First-principles data

| Crystal | Symmetry | System | Method | Remark | Result |
|---|---|---|---|---|---|
| Mg<sub>2</sub>Rh<sub>2</sub>Sr | #127 | - | DFT-HSE06 | - | theoretical band gap 0.00 eV |
| Si8C2Sn5Ge | Amm2 | - | DFT-PBEsol | - | formation energy 0.36 eV per atom |
| NiRhF6 | P312 | - | DFT-r2SCAN | - | lattice constant a 4.788 Å; lattice constant c 4.548 Å |
| La<sub>2</sub>O<sub>6</sub>PdSc | #12 | neutral H in an interstitial position, 30-atom cell | DFT-r2SCAN | - | largest shift of a host atom 0.545 Å |
| Mg2ZrO4 | C2/m | neutral Zr vacancy, 42-atom cell, from the pure elements | DFT-r2SCAN | - | formation energy 17.28 eV |
| Hf3Sn2Se5Te5 | P1 | neutral Hf vacancy (site 3 of 3), 30-atom cell, from the pure elements | PET-OMAD-S (machine-learned potential) | doubtful: it includes the strain energy of another functional's geometry | formation energy 4.56 eV |
| AlNb<sub>2</sub>Ru<sub>4</sub>Ti | #166 | Pb substitutional on Al, 1 in 4 | DFT-HSE06 | - | substitution energy 3.46 eV |
| Nb6Ta5Ti | Immm | - | DFT-PBEsol | - | density of states within about 0.4 eV of the Fermi level 1.447 states/eV per atom |